formula  symmetry  system  functional  remark  result
adsorbate-free Ni(111) surface  -  ordered monolayer of the thiol C11H24S (R-SH → RS* + ½ H2, R = undecyl), packing density 4.81 molecules/nm², 1 per supercell  rev-vdW-DF2  not checked against measurements  per-molecule reaction energy ΔEr (from the uncoated surface and gaseous reactant, ΔEr < 0 favorable) -2.51 eV; monolayer formation energy per unit area from the uncoated surface and the gas (negative if favourable) -12.1 eV/nm²; φ (uncoated substrate) 5.38 eV
2D Ga2S3 monolayer of the α-In2Se3 structure type  -  in a form with both metals fourfold, on the polar form's lattice  PBEsol  not checked against measurements  relative energy with respect to the polar structure 119.91 meV per 5-atom cell
interstitial O near the interface of SiO2 on Si(001) under 1.5% biaxial tension  -  5.1 Å into the amorphous SiO2 from interface 2, bonded to 1 O + 1 Si at charge 0, bonded to 2 Si at charge -2  HSE06  one site in one model; the defect moves or rebonds away from this site; not converged with the cell's size; its depth differs with its charge; this method missed its lab check  U_eff (q = -1) 0.66 eV
monoclinic ZrO2  P21/c  N on O's site next to N on O's site, charge -1, spin 1/2, on the O site with 4 Zr at a mean 2.21 Å and the O site with 4 Zr at a mean 2.21 Å, about Ci symmetry, nucleus: Zr with 6 O at 2.05 to 2.30 Å and 1 N at 2.18 Å, 2.18 Å from the atom with the most spin, mean of 2 alike  PBEsol on HSE06 geometries  this charge is never the stable one; the isotropic part is numerically unsure by about 3 MHz; the isotropic part lacks core polarization  isotropic hyperfine parameter a for zirconium-91 -10.7 MHz
the gas-phase reaction Ru(C2H5)Cp(CO)2 + Si(NH2)(OSiH3)3 → Ru(NHSi(OSiH3)3)Cp(CO)2 + C2H6  -  second reactant: a molecular model of an amino group on oxide; surface modeled: silicon oxynitride  transition-state theory with Eckart tunneling on PBE0-D3(BJ)//ωB97X-D3(BJ)  not checked against measurements  log10(k∞/cm³ molecule⁻¹ s⁻¹) at 100 °C -45.2; log10(k∞/cm³ molecule⁻¹ s⁻¹) at 200 °C -39.3; log10(k∞/cm³ molecule⁻¹ s⁻¹) at 300 °C -35.5; log10(k∞/cm³ molecule⁻¹ s⁻¹) at 400 °C -32.8
C  Fd-3m  Co on C's site, charge 0, spin 1/2, about C2v symmetry, nucleus: C with 3 C at 1.48 to 1.52 Å and 1 Co at 1.73 Å, 1.73 Å from the atom with the most spin, mean of 2 alike  r2SCAN on HSE06 geometries  in a test radical the isotropic part was over 25% off the all-electron value  carbon-13 contact hyperfine coupling 28.4 MHz; dipolar ¹³C hyperfine coupling constant T (A∥ = a_iso + 2T) 20.0 MHz
vdW bilayer of Ga2Te3 with α-In2Se3-type layers stacked AbBcA BaCcB and their four-coordinate sides pointing away from each other  -  stacking sequence read from the bottom up, capital letters denote anions  optB86b-vdW  not checked against measurements; rough, as the gap is nearly or fully closed; a layer's own planes slip at some shifts, so it may keep its form only by symmetry; sensitive to the choice of valence shells  interlayer distance between facing atomic planes 3.077 Å
amorphous In-Ga-Zn oxide (In:Ga:Zn = 2:1:2)  -  O atom (bonded to 2 In and 1 Ga; 3.08 Å from the defect) at an O vacancy holding two H (charge 0; as two H on metals; the missing O was bonded to 1 In, 1 Ga and 1 Zn; nearest metals Ga at 1.7 Å, Zn at 2.1 Å, In at 2.2 Å, Zn at 3.4 Å and Ga at 3.5 Å)  r2SCAN  such values missed their lab check; a learned potential made the glass  oxygen-17 quadrupolar coupling C_Q 4.36 MHz; electric-field-gradient (EFG) asymmetry η 0.17
polar orthorhombic (Pca21) Hf0.5Zr0.5O2 with Ta on 12.5% of the cation sites and N on 6.25% of the anion sites  -  stress-free, one quasi-random Hf14Zr14Ta4O60N4 cell, single domain, axis 1 the long one and 3 along the polarization as counted from fluorite  PBEsol  not checked against measurements  piezo coefficient d33 -1.3 pm/V; piezo coefficient d31 -3.2 pm/V; piezo coefficient d32 -2.3 pm/V; piezo coefficient d15 -3.8 pm/V; piezo coefficient d24 8.9 pm/V; d33,f with in-plane substrate clamping, along c -3.09 pm/V
fluorinated alpha-Al2O3(0001), 15.3 F/nm²  -  ligand transfer F* + SiCl(CH3)3 → Cl* + SiF(CH3)3, which hands Cl to a top Al atom (originally bonded to 3 O and 3 F), 1.37 nm² slab cell  ωB97M-V//r2SCAN+rVV10  not checked against measurements  E_ads of the reactant prior to reaction (more negative = stronger binding) -0.35 eV; reaction energy from the separated reactants to the separated products, in the surface's lowest form found 0.69 eV
CN* → C* + N* on the Al-terminated (10-11) surface of Ni2Al3  -  -  harmonic transition-state theory on optB88-vdW//rev-vdW-DF2  the same calculation in rev-vdW-DF2 missed its lab check on barriers  log10 of the rate constant of the forward reaction in s⁻¹ at 200 °C -5.2; log10 of the rate constant of the forward reaction in s⁻¹ at 300 °C -2.0; log10 of the rate constant of the forward reaction in s⁻¹ at 400 °C 0.2; log10 of the reverse rate constant in s⁻¹ at 300 °C, per site at unit coverages -18.8
titanium diboride  P6/mmm, #191  V_B–Cl complex, Cl with 3 B and 6 Ti neighbors, including B vacancy formation, chemical potentials from gaseous Cl2 for Cl and the pure element for B  RPBE on rescaled r2SCAN geometries  not checked against measurements  energy of solution ΔE_sol (ZPE not included) 8.89 eV; heat of solution with the ZPE correction calculated in r2SCAN 8.93 eV
a single Si adatom on Mg(0001)  -  -  transition-state theory on RPBE with r2SCAN+rVV10's prefactor  the same calculation in r2SCAN+rVV10 missed its lab check on barriers; only a scale, as the barrier is under 3 kT  site-to-site jump frequency per path along the easiest direction at 400 °C 4.3e+11 s⁻¹
H-terminated Ge(111) (one H per surface Ge atom)  -  gain peak (mostly the antisymmetric deformation of CH3 bonded to Si) in the infrared difference spectrum (after less before, reacting groups only, field normal to the surface, 20 cm-1 line width) of the step Ge-H* + SiMe3(NMe2) → Ge-SiMe3* + HNMe2, 1.2 nm² per periodic cell  r2SCAN+rVV10  the product may have lower forms  ω_harm 1451 cm-1
amorphous In-Ga-O with In:Ga = 3:1  -  Ga atom (bonded to 4 O; to 5 O without the defect; 2.68 Å from the defect) at interstitial H (charge +1; as a hydroxyl; nearest metals Ga at 2.5 Å, In at 2.5 Å, Ga at 2.7 Å, In at 2.7 Å and Ga at 3.0 Å)  r2SCAN  not checked against measurements; a learned potential made the glass; includes a lasting rearrangement of the glass; without the cell's charged background, about 0.2 eV higher per unit of positive charge; with the core hole its sign may differ  initial-state Ga 1s core-level binding energy shift relative to the Ga average in the defect-free film -0.02 eV; initial-state chemical shift of the Ga 1s XPS binding energy from the same atom's defect-free value 0.33 eV
bare anatase TiO2(001)  -  etch step NF3(g) → 2 F (each on 1 Ti) + NF (on 1 O), with the surface's Ti-O and Ti-O parted (NF3 breaking its N-F bond), 1.28 nm² cell  r2SCAN+rVV10  not checked against measurements; the surface is metastable, as it has a lower form  intrinsic activation energy (relative to the adsorbed reactant) 0.23 eV; energy of the TS referenced to the separated reactants -0.15 eV; activation energy of the reverse reaction 4.81 eV; overall activation barrier (maximum energy increase from any state to a subsequent one) 0.23 eV
the reaction Ru(C6H6)(chd)* → Ru(cyclo[CH2CHCHCHCHCH])(C6H6)* + H* on Al-terminated RuAl(100) precovered with 6.2 CH3 per nm²  -  1.61 nm² cell, chd: 1,3-cyclohexadiene  harmonic transition-state theory on RPBE//rev-vdW-DF2  may be too fast, as any rise to the separated fragments isn't counted; the reactant is unbound in this method, so this means little  log10 of the rate constant of the forward reaction in s⁻¹ at 200 °C 3.5; log10 of the rate constant of the forward reaction in s⁻¹ at 300 °C 5.2; log10 of the rate constant of the forward reaction in s⁻¹ at 400 °C 6.3
gas-phase abstraction Pt(CH3)2(cod) + NH2 → Pt(cyclo[CH2CH2CHCHCH2CHCHCH])(CH3)2 + NH3  -  cod: 1,5-cyclooctadiene  ωB97X-D3(BJ)  -  ΔS‡(298 K, 1 bar) relative to separated reactants on the doublet surface -131.4 J/(mol K); zero-point energy of the doublet transition state relative to the separated reactants -3.3 kJ mol⁻¹
4H-silicon carbide  -  Ge(Si)–F(C), 4H, q = -1, C site (4 × Si at 1.88–1.90 Å) + Si site (4 × C at 1.88–1.89 Å)  r2SCAN  such values missed their lab check  initial-state C 1s core-level binding energy shift relative to the pristine crystal for an atom 3.5 Å from the defect center (higher value of 2 inequivalent site types at that distance) 0.09 eV; initial-state chemical shift of the carbon 1s binding energy for one atom 3.6 Å from the centre of the defect, referenced to the perfect lattice -0.34 eV; initial-state chemical shift of the carbon 1s binding energy for one atom 5.5 Å from the centre of the defect, referenced to the perfect lattice -0.44 eV; initial-state chemical shift of the carbon 1s binding energy for one atom 5.6 Å from the centre of the defect, referenced to the perfect lattice -0.45 eV
rhombohedral bismuth telluride  R-3m, #166  Ni(Bi) defect  r2SCAN+rVV10  -  net atomic charge of Ni from Bader analysis, defect charge state +1 0.26 e; net atomic charge of Ni from Bader analysis, defect charge state 0 0.37 e; net atomic charge of Ni from Bader analysis, defect charge state -1 0.50 e
face-centered cubic silver  -  migration of the Pt(Ag)–v(Ag) pair, path: the lowest for long-range travel  r2SCAN  -  activation energy for migration 1.20 eV
amorphous Ga-Zn-O with Ga:Zn = 1:1  -  Zn atom (with a share of the trapped electrons; neighbours O at 1.97, 1.99 and 2.05 Å; nearest metal Ga at 2.34 Å; 2.59 Å from the defect) at interstitial H (charge -1; as a hydroxyl; nearest metals Zn at 2.5 Å, Zn at 2.6 Å, Zn at 3.0 Å, Ga at 3.0 Å and Zn at 3.2 Å)  LAK ΔSCF on r2SCAN geometries  not checked against measurements; a learned potential made the glass; metals trap two of the electrons; without the cell's charged background, about 0.2 eV higher per unit of positive charge  zinc 2p core-level binding energy minus its mean value in the film without defects -0.12 eV
In2O3 in the Ia-3 structure with 1.56% substitution of In by Nb (4.8×10²⁰ cm⁻³)  -  neutral dopant in a periodic supercell, site coordinated by 6 O, undoped r2SCAN lattice parameters, site symmetry 2, without SOC  r2SCAN  the same calculation in HSE06 missed its lab check  Burstein–Moss shift of the undoped host at the same electron concentration in the rigid-band approximation 1.221 eV; m*_opt (undoped host, rigid bands, same electron concentration) 0.389 mₑ; unscreened ħω_p (undoped host, rigid bands, same electron concentration) 1.84 eV
amorphous Ga-Zn oxide (Ga:Zn = 5:1)  -  Ga atom (bonded to 5 O; 2.90 Å from the defect) at interstitial H (charge -1; as a hydroxyl; nearest metals Ga at 2.4 Å, Ga at 2.5 Å, Ga at 2.6 Å, Ga at 2.6 Å and Ga at 2.9 Å)  r2SCAN  not checked against measurements; a learned potential made the glass; metals trap two of the electrons; includes a lasting rearrangement of the glass; without the cell's charged background, about 0.2 eV higher per unit of positive charge; with the core hole its sign may differ  initial-state Ga 1s core-level binding energy shift relative to the Ga average in the defect-free film 0.27 eV; initial-state chemical shift of the Ga 1s XPS binding energy from the same atom's defect-free value 0.20 eV